Calculated properties

CoBaO<sub>2</sub> (P3<sub>1</sub>21, No. 152) / r2SCAN+U / single-axis rms displacement u<sub>rms</sub> (Ba, 298 K) 0.100 Å / single-axis rms displacement u<sub>rms</sub> (Co, 298 K) 0.088 Å / single-axis rms displacement u<sub>rms</sub> (O, 298 K) 0.113 Å